Computed values

* diffusion of the O vacancy along the (101) twin boundary in monoclinic HfO2, charge 0: HSE06 (remark: the same calculation in r2SCAN missed its lab check; not relaxed in its magnetic state) segregation energy referenced to the identical defect in bulk HfO2 (negative values favor segregation) -0.83 eV